Computed values

Task: estimate the HSE06 ΔSCF on r2SCAN geometries result for an O atom (neighbours Ga at 1.87 Å (which has 5 O), Zn at 1.97 Å (3 O), Zn at 2.04 Å (4 O), In at 2.40 Å (6 O); 2.4 Å from the defect) at an O vacancy (charge 0; the missing O was bonded to 1 Ga and 3 Zn; nearest metals Zn at 1.5 Å, Zn at 1.6 Å, Zn at 1.6 Å, Ga at 2.7 Å and In at 3.5 Å) in a-InGaZnO (In:Ga:Zn = 1:2:1) (remark: not checked against measurements; a learned potential made the glass).
Answer: O 1s chemical shift in binding energy, referenced to the average of all O sites in the defect-free film -0.59 eV

Q: What does PBEsol ΔSCF on r2SCAN geometries give for a complex of H at an interstitial site and a missing O atom (H(i)–v(O)) in ZrHfO4 (space group Pc) (polar orthorhombic phase, Hf and Zr in alternate (001) planes, charge -1, on the O site with 2 Hf at 2.13 to 2.25 Å and 2 Zr at 2.13 to 2.26 Å, atom: O with 1 Hf at 2.10 Å and 2 Zr at 2.14 to 2.15 Å, 4.2 Å from the defect) (remark: such values missed their lab check)?
A: The oxygen 1s core-electron binding energy minus its value at the same site in the defect-free lattice is -0.40 eV and the O 1s core-level binding energy shift relative to the average over O sites in the perfect crystal is -0.62 eV.

Q: What does LAK ΔSCF on r2SCAN geometries give for an O atom (neighbours Zn at 1.95 Å (which has 4 O), Zn at 1.96 Å (4 O), Zn at 2.00 Å (2 O), Zn at 2.24 Å (5 O); 3.77 Å from the defect) at an O vacancy holding one H (charge -1; as H on metal; the missing O was bonded to 4 Zn; nearest metals Zn at 1.8 Å, Zn at 1.9 Å, Zn at 2.2 Å, Zn at 2.8 Å and Zn at 3.4 Å) in non-crystalline In-Zn oxide of metal composition In:Zn = 1:5 (remark: not checked against measurements; a learned potential made the glass; it may ionize in a larger cell; metals trap two of the electrons, and in HSE06 such forms are almost never as stable as charge +1; without the cell's charged background, about 0.2 eV higher per unit of positive charge)?
A: The O 1s chemical shift in binding energy, referenced to the average of all O sites in the defect-free film is -0.84 eV.

Task: estimate the r2SCAN ΔSCF on r2SCAN+rVV10 geometries result for an O atom (bonded to H and C) of intact adsorbed acetic acid on bare Ir(111) slab (surface concentration Γ = 0.98 nm⁻²) (remark: not checked against measurements).
Answer: XPS chemical shift of O 1s vs. O bonded to H and C in the free AcOH molecule, corrected by adding the adsorbate-free surface's work function -1.46 eV, initial-state part of the O 1s shift (relative to O bonded to H and C in gaseous AcOH, after adding the adsorbate-free surface's work function) 1.54 eV and final-state (screening) part of the O 1s shift (relative to O bonded to H and C in gaseous AcOH, after adding the adsorbate-free surface's work function) -3.00 eV

Q: What does HSE06 ΔSCF on r2SCAN geometries give for an O atom (of a hydroxyl; neighbours Ga at 1.85 Å (which has 4 O), In at 2.22 Å (5 O); H at 0.983 Å; 0.98 Å from the defect) at interstitial H (charge -1; as a hydroxyl; nearest metals Ga at 2.3 Å, In at 2.6 Å, Zn at 3.0 Å, Ga at 3.1 Å and In at 3.1 Å) in underdense amorphous InGaZnO4 of density 4.75 g/cm³ (remark: a learned potential made the glass; metals trap two of the electrons, and in HSE06 such forms are almost never as stable as charge +1; without the cell's charged background, about 0.2 eV higher per unit of positive charge)?
A: The O 1s chemical shift in binding energy, referenced to the average of all O sites in the defect-free film is 1.01 eV.

Task: estimate the LAK ΔSCF on r2SCAN geometries result for an O atom (of a hydroxyl; neighbours In at 2.24 Å (which has 5 O), In at 2.25 Å (6 O), In at 2.37 Å (6 O); H at 0.993 Å; 0.99 Å from the defect) at interstitial H (charge -1; as a hydroxyl; nearest metals In at 2.6 Å, In at 2.8 Å, In at 2.9 Å, Ga at 3.0 Å and In at 3.1 Å) in amorphous In-Ga-Zn oxide (In:Ga:Zn = 2:2:1) (remark: a learned potential made the glass; the structure isn't a minimum in HSE06; metals trap two of the electrons, and in HSE06 such forms are almost never as stable as charge +1; includes a lasting rearrangement of the glass; without the cell's charged background, about 0.2 eV higher per unit of positive charge).
Answer: O 1s chemical shift in binding energy, referenced to the average of all O sites in the defect-free film 1.22 eV

Q: What does HSE06 ΔSCF give for an O atom (bonded to 1 P at 1.63 Å and 1 Si at 1.64 Å with an angle of 151°; bonded to the added P; at the Si0.75Ge0.25/SiO2 interface at the channel's lower face) at a Si dangling bond (backed by two Ge and one O) with P in place of the Si (charge 0; 0.3 Å into the Si0.75Ge0.25 from the Si0.75Ge0.25/SiO2 interface at the channel's lower face) in a stack of HfO2/SiO2 dielectric stack on the (001) surface of Si0.75Ge0.25 constrained in plane to the Si lattice constant (remark: atoms' shifts narrowly missed their lab check; one small model of the interface; the alloy is an ordered stand-in)?
A: The O 1s binding energy shift with respect to the average peak position within the amorphous SiO2 on top of the channel without the defect is -1.04 eV.

Task: estimate the r2SCAN ΔSCF on r2SCAN+rVV10 geometries result for an O atom (in C4H10AlO; bonded to C and Al; accepting an H bond from O) of the adsorbed product of the step O-H* + AlMe2(OiPr) → O-AlMe(OiPr)* + CH4 on (101)-oriented α-cristobalite SiO2 with a single-silanol surface concentration of 4.9 × 10¹⁴ cm⁻² (surface concentration Γ = 0.61 nm⁻²) (remark: not checked against measurements; the product may have lower forms).
Answer: O 1s binding energy shift relative to O bonded to C and Al in gas-phase AlMe2(OiPr) -0.06 eV, initial-state part of the O 1s shift (relative to O bonded to C and Al in gaseous AlMe2(OiPr)) 0.55 eV and final-state (screening) part of the O 1s shift (relative to O bonded to C and Al in gaseous AlMe2(OiPr)) -0.61 eV